Computed values

Calculations on an Al atom (bonded to 4 N at 1.80 to 2.00 Å; 1.8 Å from the defect's centre; 1.3 Å into the Al0.25Ga0.75N from the interface at the N face (000-1) of Al0.25Ga0.75N) at an N dangling bond (backed by two Al and one Ga) (charge -1; 0.9 Å into the Al0.25Ga0.75N from the interface at the N face (000-1) of Al0.25Ga0.75N) in a stack of Si3N4 on the polar faces of Al0.25Ga0.75N with r2SCAN ΔSCF on HSE06 geometries (remark: atoms' shifts narrowly missed their lab check; one small model of the interface; the frozen core made Al's shifts 12% off in test molecules) yield a change in the same atom's Al 2p binding energy on introducing the defect of -1.04 eV.
Calculations on the Sc–N complex (Sc_Al–Nᵢ) in wurtzite aluminium nitride (charge -3, atom: Al with 5 N at 1.92 to 2.04 Å, 1.9 Å from the defect) with HSE06 ΔSCF on r2SCAN geometries (remark: such values missed their lab check, which had only other elements) yield an Al 2p core-level binding energy shift from the defect-free crystal of -1.87 eV.
With PBEsol ΔSCF on HSE06 geometries, we obtain for an Al atom (bonded to 4 O at 1.79 to 1.94 Å and 1 Al at 2.46 Å; 1.5 Å from the defect's centre; 2.4 Å into the amorphous Al2O3 from the interface at the Ga face (0001) of Al0.25Ga0.75N) at an O vacancy (charge 0; 2.7 Å into the amorphous Al2O3 from the interface at the Ga face (0001) of Al0.25Ga0.75N) in a stack of Al2O3 on Al0.25Ga0.75N(0001) (remark: atoms' shifts narrowly missed their lab check; one small model of the interface; the glass has partly ordered; atoms move off their sites; the frozen core made Al's shifts 12% off in test molecules; includes this model's interface dipole) an E_B(Al 2p) − ⟨E_B⟩(Al 2p inside defect-free Al₀.₂₅Ga₀.₇₅N) of -0.08 eV, an initial-state component of the Al 2p binding-energy shift, referenced to the average peak position inside the pristine Al₀.₂₅Ga₀.₇₅N of -0.23 eV and a screening part of ΔBE(Al 2p) vs. avg. BE inside defect-free Al₀.₂₅Ga₀.₇₅N of 0.15 eV.
Calculations on an Al atom (bonded to 4 O at 1.75 to 1.79 Å; 3.2 Å from the defect's centre; 1.7 Å into the amorphous Al2O3 from the interface) at a Si dangling bond (backed by two Si and one O) with P in place of the Si (charge -1; spin moment 1 μB; 0.8 Å into the Si from the interface) in a stack of (001)Si/Al₂O₃ structure with HSE06 ΔSCF (remark: atoms' shifts narrowly missed their lab check; one small model of the interface; the mean of any spin-split line; includes a wider rearrangement of the stack; the frozen core made Al's shifts 12% off in test molecules) yield a change in the same atom's Al 2p binding energy on introducing the defect of -0.46 eV.
Calculations on a Re-on-Al substitution (Re_Al) in corundum (aluminium oxide) (charge -2, atom: Al with 6 O at 1.90 to 1.97 Å, 2.5 Å from the defect) with HSE06 ΔSCF on r2SCAN geometries (remark: such values missed their lab check, which had only other elements) yield an Al 2p core-level binding energy shift from the defect-free crystal of -1.18 eV.
Calculations on an Al atom (bonded to 4 O at 1.76 to 1.95 Å and 1 Zr at 3.20 Å; 1.8 Å from the defect's centre; 1.0 Å into the amorphous Al2O3 from the interface) at an O vacancy (charge +1; spin moment 1 μB; 0.5 Å into the amorphous Al2O3 from the interface) in a stack of a-ZrO₂/a-Al₂O₃ stack with HSE06 ΔSCF (remark: atoms' shifts narrowly missed their lab check; one small model of the interface; the mean of any spin-split line; includes a move of the unpaired electrons, which photoemission may not show; the frozen core made Al's shifts 12% off in test molecules) yield a change in the same atom's Al 2p binding energy on introducing the defect of -0.42 eV.
Calculations on an Al atom (bonded to 5 O at 1.80 to 1.99 Å; 3.2 Å from the defect's centre; 0.1 Å into the amorphous InGa3Zn2O8 from the interface) at an O vacancy with added S (charge +2; 1.4 Å into the amorphous InGa3Zn2O8 from the interface) in a stack of a-Al₂O₃/a-InGa₃Zn₂O₈ stack with HSE06 ΔSCF (remark: atoms' shifts narrowly missed their lab check; one small model of the interface; includes a wider rearrangement of the stack; an unsure alignment; atoms move off their sites; the frozen core made Al's shifts 12% off in test molecules; includes this model's interface dipole) yield an Al 2p BE shift (reference: mean peak position inside the amorphous Al₂O₃, defect absent) of 0.67 eV.
With PBEsol ΔSCF on HSE06 geometries, we obtain for an Al atom (bonded to 3 O at 1.78 to 1.83 Å and 1 Al at 2.66 Å; 1.5 Å from the defect's centre; 4.7 Å into the amorphous Al2O3 from the interface) at an O vacancy (charge 0; 5.1 Å into the amorphous Al2O3 from the interface) in a stack of a-HfO₂/a-Al₂O₃ stack (remark: atoms' shifts narrowly missed their lab check; one small model of the interface; the frozen core made Al's shifts 12% off in test molecules) an Al 2p BE shift (reference: mean peak position inside the amorphous Al₂O₃, defect absent) of -0.96 eV, an initial-state Al 2p CLS vs. the mean line of the defect-free a-Al₂O₃ interior of -0.40 eV and a final-state contribution to the Al 2p core-level shift relative to the mean line inside defect-free amorphous Al₂O₃ of -0.56 eV.
With HSE06 ΔSCF on r2SCAN geometries, we obtain for the Al–Ga complex (Al_Zr–Ga_Hf) in ordered Hf₀.₅Zr₀.₅O₂ (Pc) (polar orthorhombic phase, Hf and Zr in alternate (001) planes, charge -2, atom: Al with 6 O at 1.87 to 2.09 Å, part of the defect) (remark: such values missed their lab check, which had only other elements) an Al 2p core-level binding energy shift relative to substitutional Al on the Hf site in charge state -1 of -0.24 eV.
Calculations on an Al atom (bonded to 1 H at 1.78 Å, 1 O at 1.97 Å and 4 Ti at 2.74 to 2.88 Å; bonded to the added H; in the electrode's outer plane) at interstitial H (0.9 Å outside the electrode's outer plane) in a stack of amorphous HfO₂ film with Ti₃AlC(001) top and bottom electrodes with r2SCAN ΔSCF (remark: atoms' shifts narrowly missed their lab check; one small model of the interface; the stack's own moments are left out; the frozen core made Al's shifts 12% off in test molecules) yield a change in the same atom's Al 2p binding energy on introducing the defect of 0.17 eV.
Calculations on an Al atom (bonded to 4 O at 1.75 to 1.91 Å and 1 F at 1.87 Å; bonded to the added F; 2.2 Å into the amorphous Al2O3 from the interface) at an O vacancy with added F (charge +1; 1.8 Å into the amorphous Al2O3 from the interface) in a stack of a-Al₂O₃/a-In₃GaZn₂O₈ stack with HSE06 ΔSCF (remark: atoms' shifts narrowly missed their lab check; one small model of the interface; includes a wider rearrangement of the stack; the frozen core made Al's shifts 12% off in test molecules) yield a change in the same atom's Al 2p binding energy on introducing the defect of 0.80 eV.
Calculations on an Al atom (bonded to 1 F at 1.74 Å, 4 O at 1.91 to 2.19 Å and 1 As at 2.66 Å; bonded to the added F; 1.2 Å into the amorphous Al2O3 from the interface) at an As dangling bond (backed by one Al, one Ga and one In) with added F (charge -1; spin moment 1 μB; 0.3 Å into the In0.5Ga0.5As from the interface) in a stack of overlayer of Al₂O₃ on (001)-oriented In₀.₅Ga₀.₅As terminated by arsenic atoms with r2SCAN ΔSCF on HSE06 geometries (remark: atoms' shifts narrowly missed their lab check; one small model of the interface; the alloy is an ordered stand-in; the mean of any spin-split line; the passivant doesn't stay bonded at the defect; the defect has rebonded away from its first site; the frozen core made Al's shifts 12% off in test molecules) yield a change in the same atom's Al 2p binding energy on introducing the defect of -0.69 eV.
With HSE06 ΔSCF, we obtain for an Al atom (bonded to 5 O at 1.76 to 2.04 Å; 3.2 Å from the defect's centre; 3.8 Å into the amorphous Al2O3 from the interface) at an O vacancy (charge +2; 1.9 Å into the amorphous Al2O3 from the interface) in a stack of amorphous Al2O3 on β-Ga2O3(-201) (remark: atoms' shifts narrowly missed their lab check; one small model of the interface; the glass has partly ordered; the frozen core made Al's shifts 12% off in test molecules) an Al 2p BE shift (reference: mean peak position inside the amorphous Al₂O₃, defect absent) of 1.22 eV.
With PBEsol ΔSCF on HSE06 geometries, we obtain for an Al atom (bonded to 4 O at 1.75 to 1.91 Å; 3.1 Å from the defect's centre; 1.8 Å into the amorphous Al2O3 from the interface) at an O vacancy with added 2 H (charge +4; 2.0 Å into the amorphous Al2O3 from the interface) in a stack of a-Al₂O₃/a-SiO₂ stack (remark: atoms' shifts narrowly missed their lab check; one small model of the interface; includes a wider rearrangement of the stack; an unsure alignment; atoms move off their sites; the passivant doesn't stay bonded at the defect; the frozen core made Al's shifts 12% off in test molecules) an Al 2p BE shift (reference: mean peak position inside the amorphous Al₂O₃, defect absent) of 2.75 eV, an initial-state Al 2p CLS vs. the mean line of the defect-free a-Al₂O₃ interior of 2.68 eV and a final-state contribution to the Al 2p core-level shift relative to the mean line inside defect-free amorphous Al₂O₃ of 0.07 eV.